DFT results

At the r²SCAN+rVV10 level, Zr (0001) on top of MgF₂ (101) (remark: this method failed a lab check: a work of adhesion's change between two substrates) shows a work of separation of 1.24 J/m^2, an adhesion energy W_ad (capped at twice the metal's surface energy) of 1.24 J/m^2 and a contact angle of 111 degrees.
At the r²SCAN+rVV10 level, a film of ilmenite-type CaSnO₃ (0001) on SnO₂ (101) shows a work of separation of 0.829 J/m^2, a shortest interatomic distance across the interface of 2.31 Å and an interfacial dipole shift of -1.90 eV.
According to r²SCAN+rVV10, a film of TaRu (101) on AlN (112̄0) (remark: this method failed a lab check: work of separation) has a work of separation of 3.07 J/m^2.
At the r²SCAN+rVV10 level, a film of KCl (100) on Mg₂Si (110) shows a work of separation of 0.443 J/m^2, a shortest interatomic distance across the interface of 2.61 Å and an interfacial dipole shift of -2.35 eV.
At the r²SCAN+rVV10 level, Im-3m Fe(111) on Fm-3m Cs2TeCl6(111) (remark: this method failed a lab check: work of separation) shows a work of separation of 1.30 J/m^2.
At the r²SCAN+rVV10 level, a film of KF (100) on RbO (011), lattice match 2 shows a work of separation of 0.188 J/m^2, a shortest interatomic distance across the interface of 2.86 Å and an interfacial dipole shift of -0.0816 eV.
At the r²SCAN+rVV10 level, P63/mmc Ti3Al(0001) on R-3m B6P(0001) (remark: this method failed a lab check: work of separation) shows a work of separation of 5.08 J/m^2.
According to r²SCAN+rVV10, a film of Ti₅Te₄ (110) on tetragonal GeO₂ (100) (remark: this method failed a lab check: work of separation) has a work of separation of 1.13 J/m^2.
At the r²SCAN+rVV10 level, a film of RuIn₃ (100) on Si₂N₂O (110) shows a work of separation of 1.67 J/m^2, a shortest interatomic distance across the interface of 2.12 Å and an interfacial dipole shift of -1.33 eV.
According to r²SCAN+rVV10, a film of Ba₂PbO₄ (001) on Ca₄Al₆O₁₃ (100) has a work of separation of 1.16 J/m^2, a shortest interatomic distance across the interface of 1.78 Å and an interfacial dipole shift of -0.967 eV.
According to r²SCAN+rVV10, a film of CaS (100) on LaScO₃ (001) has a work of separation of 0.868 J/m^2, a shortest interatomic distance across the interface of 2.29 Å and an interfacial dipole shift of -0.00281 eV.
At the r²SCAN+rVV10 level, a film of Mo₂C (101) on t-HfO₂ (101) (remark: this method failed a lab check: work of separation) shows a work of separation of 1.88 J/m^2.